At the r2SCAN level, CaP [P-62m] shows a magnetization M of 0.00 μB per atom. At the r2SCAN level, Li3PaO4 [I4/mmm] shows a magnetization M of 0.00 μB per atom. According to r2SCAN, PrFeCo4 [P-6m2] (remark: 4f moments left out) has a magnetization M of 1.51 μB per atom. According to r2SCAN, BaHgS2 [Pmc2_1] has a magnetization M of 0.00 μB per atom. According to r2SCAN, fcc Pd has a magnetization M of 0.42 μB per atom. According to r2SCAN, TaGe [Pnma] has a magnetization M of 0.00 μB per atom. According to r2SCAN, NaCl-type KH has a magnetization M of 0.00 μB per atom. According to r2SCAN, PbTh2N2 [I4/mmm] (remark: the magnetic order is undecided) has a magnetization M of 0.00 μB per atom. According to r2SCAN, VAs2 [C2/m] has a magnetization M of 0.00 μB per atom. According to r2SCAN, CaScSb [P4/nmm] (remark: the magnetic order is undecided) has a magnetization M of 0.00 μB per atom. At the r2SCAN level, ullmannite-type IrSbSe shows a magnetization M of 0.00 μB per atom. According to r2SCAN, Nd3Ni2Al5 [P4/mbm] (remark: 4f moments left out) has a magnetization M of 0.00 μB per atom. At the r2SCAN level, rocksalt NaH shows a magnetization M of 0.00 μB per atom. At the r2SCAN+rVV10 level, chalcopyrite AgInSe2 shows a magnetization M of 0.00 μB per atom. According to r2SCAN+rVV10, SrSnS3 [Pnma] has a magnetization M of 0.00 μB per atom. At the r2SCAN+rVV10 level, KAgSe [P4/nmm] shows a magnetization M of 0.00 μB per atom. According to r2SCAN, FeGaGe [Fddd] has a magnetization M of 0.65 μB per atom. At the r2SCAN level, Y2FeRh3 [P6_3/mmc] shows a magnetization M of 0.00 μB per atom. According to r2SCAN, Fe5Co6Al [Immm] has a magnetization M of 2.07 μB per atom. According to r2SCAN, ThCu5Hg [Pnma] has a magnetization M of 0.00 μB per atom. According to r2SCAN+rVV10, Ca(PF6)2 [P-4m2] has a magnetization M of 0.00 μB per atom. At the r2SCAN+U level, 2H-CuAlO2 shows a magnetization M of 0.00 μB per atom. At the r2SCAN level, SrAg3Sb2 [P-3m1] shows a magnetization M of 0.00 μB per atom. According to r2SCAN, Rh4In3Al [P4/mmm] has a magnetization M of 0.00 μB per atom.